First-principles data

Compound & Symmetry & lab value & Method & Result \\
\hline
low-temperature germanium disulfide & #43 & - & r2SCAN+rVV10 & stiffness coefficient c$_{44}$ 7.7 GPa; stiffness coefficient c$_{55}$ 20.4 GPa; stiffness coefficient c$_{66}$ 17.8 GPa \\
RbCuUSe$_{3}$ & #63 & - & r2SCAN+rVV10 shifted to the HSE06 gap & long-wavelength index of refraction 2.41; optical permittivity ε$_{opt}$ 5.82; n at 589 nm 2.66; long-wavelength birefringence 0.345; birefringence at 589 nm 0.614; optical absorption edge at 1 μm⁻¹ (direct transitions only) 2.34 eV \\
In4SnTe5 & I4/mmm & - & r2SCAN+rVV10 & real permittivity ε′ at 633 nm 13; imaginary relative permittivity (2nk) at 633 nm 13 \\
C32H36Cl2N4O4Ru & P-1 & - & r2SCAN+rVV10 & absolute value of the nuclear quadrupole coupling constant of chlorine 28.5 MHz; maximum chlorine nuclear quadrupole resonance (NQR) frequency 14.4 MHz \\
Y$_{3}$AmS$_{6}$ & #11 & - & r2SCAN & on-site magnetic moment m_Am 5.93 μB \\
ErFeC$_{2}$ & #38 & - & r2SCAN & avg. Bader charge (Er) 1.79 e; avg. Bader charge (Fe) 0.40 e; avg. Bader charge (C) -1.10 e \\
Pd2GaAl4 & R-3m & - & r2SCAN & number of 3p electrons per aluminum atom in filled states 2.0; occupied Al 3p band center relative to the Fermi level -3.42 eV \\
scandium(III) selenide & #71 & Sc2Se3 (Sc2S3 type, orthorhombic, Fddd): density 4.55 g/cm³ (298 K) & r2SCAN & G-modulus 35.1 GPa; modulus of elasticity 86.0 GPa; lateral contraction ratio ν 0.22; theoretical density 4.43 g cm⁻³; bulk modulus (K) 49.4 GPa; universal anisotropy 0.74 \\
PaZrBr$_{5}$ & #11 & - & r2SCAN+rVV10 & unsigned on-site spin magnetic moment (Pa, w/ SOC) 1.31 μB; total spin magnetic moment with spin-orbit coupling 1.85 μB per formula unit \\
Pt2Ag3Au2 & C2/m & - & r2SCAN & width of the hyperbolic region 0.00 eV; average interband ε₂ between 800 and 2500 nm 33 \\
ZnInCrS$_{4}$ & #74 & - & r2SCAN & heat of formation -0.9 eV per atom \\
Ta$_{2}$PtAl & #71 & - & r2SCAN & width of the hyperbolic region 0.00 eV; average interband ε₂ between 800 and 2500 nm 40 \\
walstromite (BaCa$_{2}$Si$_{3}$O$_{9}$) & - & - & r2SCAN + spin-orbit coupling & VB spin splitting 0.00 meV; valence-band linear Rashba/Dresselhaus spin-splitting coefficient 0.00 eV Å; conduction band spin-splitting energy 0.00 meV; coefficient α of the linear-in-k spin splitting in the conduction band 0.00 eV Å \\
Ag$_{4}$Au$_{2}$In & #12 & - & r2SCAN & CIELAB lightness L* 89; redness (a*) -3; b* (CIELAB color) 8; CIELAB chroma 9 \\
Sn2TeSe & R-3m & - & r2SCAN+rVV10 & absorption cross section per particle volume (C$_{abs}$/V) for a small sphere immersed in water, 400 to 700 nm 8.4 μm²/μm³; absorption cross section per particle volume (C$_{abs}$/V) for a small sphere immersed in water, 700 to 1350 nm 1.7 μm²/μm³ \\
HfMnFeAl & #216 & - & r2SCAN & number of 3p electrons per aluminum atom in filled states 2.6; occupied Al 3p band center relative to the Fermi level -3.06 eV \\
Y$_{6}$As$_{3}$TeS$_{2}$ & #12 & - & r2SCAN & number of 4d electrons per yttrium atom in filled states 2.1; number of 4s electrons per arsenic atom in filled states 1.5; occupied As 4s band center relative to the Fermi level -11.46 eV; number of 4p electrons per arsenic atom in filled states 3.9; occupied As 4p band center relative to the Fermi level -3.34 eV; number of 5s electrons per tellurium atom in filled states 1.6 \\
Zr$_{3}$Ti$_{2}$Zn & #123 & - & r2SCAN & shortest Zr–Zn distance 2.92 angstrom; shortest Zr–Ti distance 2.98 angstrom \\
Mg$_{2}$Ag$_{3}$Sn & #10 & - & r2SCAN & density of electronic states at ε$_{F}$ 0.23 per eV per atom \\
Y3Ga4Ge2 & C2/m & - & r2SCAN & reflection dip wavelength λ$_{dip}$ 420 nm; reflectivity at the dip wavelength 47 % \\
KTcBr5 & P-1 & - & r2SCAN+rVV10 shifted to the HSE06 gap & theoretical absorption onset relative to the band gap 0.32 eV; optical absorption edge at 10 μm⁻¹ (direct transitions only) 2.47 eV; direct optical absorption coefficient α at λ = 589 nm 0.89 per μm; ideal solar cell efficiency for a 0.5 μm thick absorber with direct absorption only 18.4 % \\
CrNiPt14 & P4/mmm & - & r2SCAN & heat of formation -0.1 eV per atom \\
Ti$_{6}$Ir$_{5}$Pt & #12 & - & r2SCAN & Ti-3d N(E$_{F}$) per eV per Ti atom 0.77; Ir-5d N(E$_{F}$) per eV per Ir atom 0.25; Pt-5d N(E$_{F}$) per eV per Pt atom 0.16 \\
strontium indium sulfide & #66 & - & r2SCAN + spin-orbit coupling & VB spin splitting 0.00 meV; valence-band linear Rashba/Dresselhaus spin-splitting coefficient 0.00 eV Å; conduction band spin-splitting energy 0.00 meV; coefficient α of the linear-in-k spin splitting in the conduction band 0.00 eV Å \\